Calculated properties

RPBE//PBE0-D3(BJ) predicts that the gas-phase reaction WOCl4 → WCl4 + O (remark: not checked against measurements) has a ΔHr(T = 298 K) of 607.0 kJ/mol.